HSE06 hybrid DFT gives CoNiAgIr (Pmm2) (uniaxially strained by +0.5% along [010]) a volume of 14 Å3/atom. DFT-LDA predicts that Mg₂AlBiO₆ (R3) has an orientationally averaged electronic relative permittivity ε_r,∞ of 4.312, a polarization-averaged long-wavelength refractive index of 2.077 and a birefringence Δn (n_e − n_o) of -0.164. DFT (PBEsol) gives K4SeTe (R-3m) a C33 of 25.67 GPa, a C44 of 8.23 GPa, a Hill-averaged Poisson ratio of 0.292, a longitudinal wave velocity of the polycrystalline aggregate of 3.227 km s⁻¹, a transverse sound velocity v_t of the polycrystalline aggregate of 1.749 km s⁻¹ and an elastic Debye temperature θ_D of 169.2 K. r²SCAN+D3(BJ) predicts that magnesium thioaluminate (R3̄m) has a formation energy per atom of -1.4 eV per atom. SevenNet-l3i5 (machine-learned potential) gives Ca2LaBiO6 (R-3) a volume of 16 Å3/atom. SOGGA predicts that aluminum niobate (P2/c) has a computed bandgap of 3.2 eV. r2SCAN meta-GGA gives α-silver gallium oxide (uniaxially strained by -1% along [0001]) a mean lateral strain ε_lat of 0.236 %. HSE06 hybrid DFT gives TaNbMn (Imma) (remark: doubtful) a formation energy per atom of 0.3 eV per atom. MGGAC gives Lu₃HfPd₄ (Cm) (uniaxially strained by +0.8% along [001]) a N(E) within ~0.2 eV of E_F of 0.556 states/eV per atom. DFT (PBEsol) predicts that CdHgZn₂S₄ (Cm) (uniaxially strained by +1.5% along [010]) (remark: doubtful) has an orientationally averaged electronic relative permittivity ε_r,∞ of 7.028 and a polarization-averaged long-wavelength refractive index of 2.651. DFT (PBEsol) predicts that Ga₂SbTe₄ (I4/m) has a compression modulus of 22 GPa. DFT (PBEsol) gives Ti₅W₃ (Cmmm) an elastic Debye temperature θ_D of 274.1 K.